DFT results

formula & symmetry & system & method & remark & surface energy per unit area [J/m²] \\
\hline
GaAlO$_3$(100) surface & #31 & 6.1 Å thick & DFT (PBEsol) & doubtful: the cells may differ in a second way, such as a distortion that only some of them made, so their differences needn't come from the stated change & 0.92 \\
Si2GeN4 & P21/m & (010) surface, 5.9 Å film & DFT (PBEsol) & - & 2.52 \\
anhydrite (calcium sulfate) & #63 & (100) face, 10.5 Å thick & DFT (PBEsol) & - & 0.28 \\
MoP2 & C2/m & (100) surface, 14.9 Å film & MACE-MPA-0 (machine-learned potential) & - & 1.50 \\
IrWO$_5$(110) surface & #38 & 5.5 Å thick & r2SCAN meta-GGA & doubtful: it includes the strain energy of another functional's geometry & 0.94 \\
NbSiAs(100) surface & #129 & 5.3 Å thick & r2SCAN meta-GGA & doubtful: it includes the strain energy of another functional's geometry & 2.06 \\
TiMoNi$_4$(110) surface & #12 & 5.0 Å thick & DFT (PBE) & doubtful: it includes the strain energy of another functional's geometry & 2.94 \\
hexagonal nickel antimonide(11-20) surface & - & 5.9 Å thick & DFT (PBEsol) & - & 1.22 \\